Q: What does HSE06 give for a complex of a Ga vacancy and 2 added H near the a-Al2O3/a-InGaZnO4 interface (a-InGaZnO4 side of interface 1, d = 2.2 Å) (remark: one site in one model; includes a wider rearrangement of the stack; the passivant doesn't stay bonded at the defect; an unsure charge correction; not checked against measurements)?
A: The Eb relative to 2 free H atoms (positive if bound), EF at the VBM of a-InGaZnO4 is 11.18 eV.

Q: What does HSE06 give for an O vacancy with added 2 H near the interface of SiO2 on Si0.75Ge0.25(110) strained to Si (a-SiO2 side of interface 1, d = 0.3 Å) (remark: one site in one model; includes a wider rearrangement of the stack; not checked against measurements)?
A: The total binding energy with respect to 2 isolated H atoms (positive = stable), with the charge state held at -1 is 4.01 eV and the total binding energy with respect to 2 isolated H atoms (positive = stable), with the charge state held at -2 is 3.54 eV.

Q: What does HSE06 give for V_O–2H complex near the interface of m-HfO2(001) on a-SiO2 (a-SiO2 side of interface 1, d = 6.2 Å) (remark: one site in one model; not checked against measurements)?
A: The total binding energy with respect to 2 isolated H atoms (positive = stable), with the charge state held at 0 is 4.91 eV and the binding energy (positive if bound) relative to 2 free H atoms (Fermi level at the CBM of monoclinic HfO2) is 4.91 eV.

Task: estimate the HISS result for an O vacancy with added 2 H near the interface of Al2O3 on Ga-terminated GaAs(001) (0.1 Å into the amorphous Al2O3 from interface 1, the upper cation-terminated (001) face of GaAs against Al2O3) (remark: one site in one model; includes a wider rearrangement of the stack; not checked against measurements).
Answer: total binding energy with respect to 2 isolated H atoms (positive = stable), with the charge state held at +1 3.50 eV, total binding energy with respect to 2 isolated H atoms (positive = stable), with the charge state held at 0 4.54 eV, total binding energy with respect to 2 isolated H atoms (positive = stable), with the charge state held at -2 5.69 eV and energy to remove 2 H atoms to the free-atom limit, Fermi level at the bottom of the GaAs conduction band 4.72 eV

Task: estimate the r2SCAN result for a complex of one nitrogen vacancy and 2 hydrogen atoms near the interface of Si3N4 on the polar surfaces of GaN (interface 1 (Si3N4 on Ga-polar GaN(0001)), 1.4 Å into the GaN) (remark: one site in one model; the passivant doesn't stay bonded at the defect; its depth differs with its charge; not checked against measurements).
Answer: total binding energy with respect to 2 isolated H atoms (positive = stable), with the charge state held at +3 7.34 eV, total binding energy with respect to 2 isolated H atoms (positive = stable), with the charge state held at +2 5.77 eV, dissociation energy into 2 free H atoms, Fermi level at the VBM of GaN 7.14 eV and binding energy w.r.t. 2 gas-phase H atoms (positive when bound), mid-gap Fermi level of GaN 4.78 eV

Task: estimate the HISS result for model 2 of an O vacancy with added 2 H near the a-SiO2/a-InGaZnO4 interface (a-SiO2 side of interface 1, d = 0.4 Å) (remark: one site in one model; includes a wider rearrangement of the stack; its depth differs with its charge; not checked against measurements).
Answer: total binding energy with respect to 2 isolated H atoms (positive = stable), with the charge state held at 0 4.56 eV and total detachment energy of 2 H to free atoms, Fermi level at the conduction band edge of amorphous InGaZnO4 4.56 eV

Q: What does HSE06 give for an O vacancy with added 2 H near the interface of amorphous ZrO2 on amorphous Al2O3 (0.1 Å into the amorphous Al2O3 from interface 1) (remark: one site in one model; the defect moves or rebonds away from this site; a lower structure may be missing; the passivant doesn't stay bonded at the defect; its depth differs with its charge; not checked against measurements)?
A: The Eb relative to 2 free H atoms (positive if bound), EF at the VBM of a-ZrO2 is 10.08 eV and the energy released on binding 2 free H atoms, for EF at mid-gap of amorphous ZrO2 is 5.01 eV.